First-principles data

Within PBEsol, LuAgTe2 (P-421m) is found to have a formation energy of -0.83 eV/atom.

Within SCAN+rVV10, C substituting for N (site 3 of 3) in AsGa2N (Pm) (1 in every 6 substituted) (remark: doubtful: it includes the strain energy of another functional's geometry) is found to have a substitution energy of 1.39 eV.

Ag3KS3SeZr (R3m) was studied in LAK, where its formation energy equals -0.99 eV/atom.

Hf substituting for Zr in InNiRuZr (F-43m) (1 in every 8 substituted) was studied in PBEsol, where its substitution energy equals -0.06 eV.